With r2SCAN+rVV10, we obtain for O3 on hydroxyl-covered β-Ga2O3(010), terminal OH density 5.8 nm⁻², bridging OH density 5.8 nm⁻² (molecular adsorption, coverage 0.73 nm⁻²) a slab deformation energy of 0.11 eV, an adsorbate preparation energy of 0.03 eV, an E_int between the deformed adsorbate and surface of -0.71 eV, a nonlocal dispersion component of E_ads of -0.23 eV, a ΔZPE of adsorption of 0.04 eV and a highest harmonic vibrational frequency of the adsorbate of 1227 cm^-1.

Calculations on CF2 adsorbed on hydroxylated monoclinic ZrO2(-111), with 4.5 bridging OH per nm² (coverage 0.75 per nm², intact) with r2SCAN+rVV10 (remark: at best metastable, as a reacted form is lower in r2SCAN+rVV10) yield a slab deformation energy of 0.92 eV, an adsorbate preparation energy of 0.69 eV, an E_int between the deformed adsorbate and surface of -3.41 eV, a nonlocal dispersion component of E_ads of -0.23 eV, a ΔZPE of adsorption of 0.09 eV and a highest harmonic vibrational frequency of the adsorbate of 1075 cm^-1.

Calculations on Si2Cl6 on non-crystalline Si3N4 with surface densities of 4.3 NH2 and 4.3 NH per nm² (molecular adsorption, coverage 0.86 nm⁻²) with r2SCAN+rVV10 (remark: one small patch, and a learned potential made the glass; the surface is metastable, as it has a lower form) yield a slab deformation energy of 0.57 eV, an adsorbate preparation energy of 2.60 eV, an E_int between the deformed adsorbate and surface of -4.17 eV and a nonlocal dispersion component of E_ads of -0.61 eV.

Calculations on dicobalt hexacarbonyl tert-butylacetylene adsorbed on hydroxylated anatase TiO2(001), with 4.7 terminal OH per nm² (molecular adsorption, coverage 0.78 nm⁻²) with r2SCAN+rVV10 (remark: the real surface's reconstruction is left out) yield a slab deformation energy of 0.07 eV, an adsorbate preparation energy of 0.03 eV, an E_int between the deformed adsorbate and surface of -1.15 eV and a nonlocal dispersion component of E_ads of -0.70 eV.

Calculations on SiH4 adsorbed on amorphous SiO2 with 4.1 F per nm² (molecular adsorption, coverage 0.69 nm⁻²) with r2SCAN+rVV10 (remark: one small patch, and a learned potential made the glass; the surface is metastable, as it has a lower form) yield a slab deformation energy of 0.00 eV, an adsorbate preparation energy of 0.00 eV, an E_int between the deformed adsorbate and surface of -0.27 eV, a nonlocal dispersion component of E_ads of -0.20 eV, a ΔZPE of adsorption of 0.04 eV and a highest harmonic vibrational frequency of the adsorbate of 2264 cm^-1.

Calculations on MoF6 adsorbed on amorphous Al2O3 with 7.2 F per nm² (molecular adsorption, coverage 0.90 nm⁻²) with r2SCAN+rVV10 (remark: one small patch, and a learned potential made the glass; the surface is metastable, as it has a lower form; at best metastable, as a reacted form is lower in r2SCAN+rVV10) yield a slab deformation energy of 0.24 eV, an adsorbate preparation energy of 0.24 eV, an E_int between the deformed adsorbate and surface of -1.25 eV and a nonlocal dispersion component of E_ads of -0.25 eV.

With r2SCAN+rVV10, we obtain for propene adsorbed on bare Cu(111) (molecular adsorption, coverage 1.14 nm⁻²) a slab deformation energy of 0.11 eV, an adsorbate preparation energy of 0.20 eV, an E_int between the deformed adsorbate and surface of -0.95 eV and a nonlocal dispersion component of E_ads of -0.34 eV.

With r2SCAN+rVV10, we obtain for SiMe2(NMe2)2 adsorbed on W(110), with half a layer of O in threefold hollows (2×1) (coverage 0.88 per nm², intact) a slab deformation energy of 0.56 eV, an adsorbate preparation energy of 2.05 eV, an E_int between the deformed adsorbate and surface of -3.62 eV and a nonlocal dispersion component of E_ads of -1.06 eV.

Calculations on HCOOH adsorbed on Cl-terminated Si(100)-(2×1) with one Cl per dimer atom (molecular adsorption, coverage 0.85 nm⁻²) with r2SCAN+rVV10 (remark: at best metastable, as a reacted form is lower in r2SCAN+rVV10) yield a slab deformation energy of 0.00 eV, an adsorbate preparation energy of 0.00 eV, an E_int between the deformed adsorbate and surface of -0.24 eV, a nonlocal dispersion component of E_ads of -0.11 eV, a ΔZPE of adsorption of 0.01 eV and a highest harmonic vibrational frequency of the adsorbate of 3659 cm^-1.

Calculations on CH4 adsorbed on hydroxylated hexagonal La2O3(0001), with 10.0 OH per nm² (coverage 0.83 per nm², intact) with r2SCAN+rVV10 (remark: one of several forms of this termination; the surface is metastable, as it has a lower form) yield a slab deformation energy of 0.00 eV, an adsorbate preparation energy of 0.00 eV, an E_int between the deformed adsorbate and surface of -0.23 eV, a nonlocal dispersion component of E_ads of -0.14 eV, a ΔZPE of adsorption of 0.03 eV and a highest harmonic vibrational frequency of the adsorbate of 3140 cm^-1.

Calculations on C2H4 adsorbed on Ru(0001) bearing a monolayer H overlayer in fcc hollows (molecular adsorption, coverage 0.99 nm⁻²) with r2SCAN+rVV10 yield a slab deformation energy of 0.00 eV, an adsorbate preparation energy of 0.00 eV, an E_int between the deformed adsorbate and surface of -0.23 eV, a nonlocal dispersion component of E_ads of -0.18 eV, a ΔZPE of adsorption of 0.02 eV and a highest harmonic vibrational frequency of the adsorbate of 3216 cm^-1.

With r2SCAN+rVV10, we obtain for BF3 on O-capped TiN(111), one full O layer on the next layer's N sites (molecular adsorption, coverage 1.08 nm⁻²) (remark: an idealized termination) a slab deformation energy of 0.01 eV, an adsorbate preparation energy of 0.03 eV, an E_int between the deformed adsorbate and surface of -0.40 eV, a nonlocal dispersion component of E_ads of -0.19 eV, a ΔZPE of adsorption of 0.02 eV and a highest harmonic vibrational frequency of the adsorbate of 1429 cm^-1.